Computed values

We ran HSE06 on r2SCAN geometries on a Zn atom (bonded to 4 O; 3.91 Å from the defect) at interstitial H (charge -1; as H on metal; nearest metals Zn at 1.6 Å, In at 1.9 Å, Zn at 2.6 Å, Ga at 3.0 Å and In at 3.3 Å) in amorphous InGaZnO<sub>4</sub> (remark: such values missed their lab check; a learned potential made the glass; usually not the lowest form at this charge; the sign means little, as η is near 1) and found that its ⁶⁷Zn quadrupolar coupling constant C_Q is -18.1 MHz.
When COH(a) → CO(a) + H(a) on the Rh(111) facet is calculated with r2SCAN+rVV10//rev-vdW-DF2 (remark: not checked against measurements; the slab's lower magnetic state isn't used), the ΔE of reaction with adsorbates at infinite separation is -0.77 eV.